Calculations on an H atom (neighbours Zn at 1.69 Å (which has 3 O), In at 2.21 Å (5 O); nearest O at 2.69 and 2.71 Å) at an O vacancy holding one H (charge 0; as H on metal; the missing O was bonded to 1 In, 1 Ga and 1 Zn; nearest metals Zn at 1.8 Å, In at 2.4 Å, Ga at 2.8 Å, In at 3.2 Å and Zn at 3.4 Å) in amorphous InGaZnO4 of low density (5.53 g/cm³) with r2SCAN (remark: a learned potential made the glass; it may ionize in a larger cell; this form is never the stable one in HSE06) yield a net s spin on the atom (in its PAW sphere) of 0.008 electrons.